Computed values

bare α-Al2O3 (0001) substrate, reacted trisilylamine (split into H8NSi3 (on Al and O) and H (on Al)), coverage 0.73 per nm² | r2SCAN on r2SCAN+rVV10 geometries (remark: other products may be lower) | vacuum-level shift upon adsorption (vs. the adsorbate-free surface) 0.70 eV
the reaction TiCpCl2* + AlH3Cl* → TiHCpCl2* + AlH2Cl* on Al-terminated Al3Ti(110) | harmonic transition-state theory on optB88-vdW//rev-vdW-DF2 (remark: the same calculation in rev-vdW-DF2 missed its lab check on barriers; only an estimate, as no saddle converged) | log10 of the forward reaction rate per site in s⁻¹ at unit coverages and 200 °C 9.8 | log10 of the forward reaction rate per site in s⁻¹ at unit coverages and 300 °C 10.4 | log10 of the forward reaction rate per site in s⁻¹ at unit coverages and 400 °C 10.8 | log10(k_rev/s⁻¹) at 300 °C, per site at unit coverages 8.7